Calculations on BaMn(PO₄)ClF (P2₁/c) with r²SCAN+U yield an incompressibility of 82 GPa. With r²SCAN+rVV10, we obtain for CsK₂VSe₄ (I4̄2m) a ΔE_hull of 96 meV per atom, an atomisation energy per atom of 3.48 eV/atom and a density of 3.32 g cm⁻³.